NbRh3 (space group Pm-3m), Na substituting for Nb, 12.5% Na; r²SCAN; lattice parameter along the a axis: 3.868 Å; mean dopant-site bond length (CN = 12): 2.778 Å; relative change in volume per atom: 0.121 %
triclinic Zn5HgS4Se2 (space group P1, no. 1); r²SCAN; lattice parameter along the a axis: 3.902 Å; b: 6.458 Å; c lattice constant: 10.44 Å
monoclinic ScLi3B2O6 (space group P21/c, no. 14), As substituting for O (As_{O}) (site 3 of 3), sublattice concentration 1/24; r²SCAN; lattice parameter along the a axis: 4.787 Å; b: 6.059 Å; c lattice constant: 9.565 Å; mean dopant–nearest-neighbour distance: 1.955 Å; relative change in volume per atom: 4.813 %
2H-TaSe2, La substituting for Ta (La_{Ta}), sublattice concentration 1/8; r2SCAN+D3(BJ); lattice parameter along the a axis: 3.543 Å; c lattice constant: 12.98 Å; mean dopant-site bond length (CN = 6): 2.835 Å; relative change in volume per atom: 5.775 %
cubic GaFeMnMo (space group F-43m, no. 216); r²SCAN; lattice parameter along the a axis: 5.816 Å
Pb4Se3Te (space group P4/mmm), P substituting for Te, 1 in 4; r²SCAN; lattice parameter along the a axis: 4.394 Å; c lattice constant: 12.48 Å; mean dopant-site bond length (CN = 6): 2.950 Å; relative change in volume per atom: -2.591 %
Cu2CdSnTe4 (space group I-42m), Ta substituting for Cd, 1 in 4; r²SCAN; lattice parameter along the a axis: 6.305 Å; c lattice constant: 12.30 Å; mean dopant-site bond length (CN = 4): 2.635 Å; relative change in volume per atom: 0.805 %
tetragonal InPd12Sb3 (space group P4/mmm, no. 123), Sn substituting for Sb (Sn_{Sb}) (site 1 of 2), sublattice concentration 1/6; r²SCAN; lattice parameter along the a axis: 4.013 Å; c lattice constant: 16.02 Å; mean dopant-site bond length (CN = 12): 2.830 Å; relative change in volume per atom: -0.250 %